LiP (lithium monophosphide) (P2$_{1}$/c) | r²SCAN | density: 2.01 g/cm^3 | E$_{hull}$ (compound itself excluded from the hull): -8 meV atom⁻¹ | crystal binding energy relative to isolated atoms: 3.09 eV atom⁻¹ [measured: density 2.022 g/cm³ (LiAs type, single crystal, X-ray density, X-ray diffraction)]
Na$_{2}$MgCl$_{4}$ (Pbam) | r²SCAN | density: 2.27 g/cm^3 | E$_{hull}$ (compound itself excluded from the hull): 8 meV atom⁻¹ | crystal binding energy relative to isolated atoms: 3.42 eV atom⁻¹
YCo$_{2}$Si (Cmcm) | r²SCAN | density: 6.32 g/cm^3 | E$_{hull}$ (compound itself excluded from the hull): 24 meV atom⁻¹ | crystal binding energy relative to isolated atoms: 5.08 eV atom⁻¹ | Fermi-level density of states: 0.46 per eV per atom
Hf$_{3}$InC (Pm$\bar{3}$m) | r²SCAN | density: 12.07 g/cm^3 | crystal binding energy relative to isolated atoms: 6.36 eV atom⁻¹ | Fermi-level density of states: 0.409 per eV per atom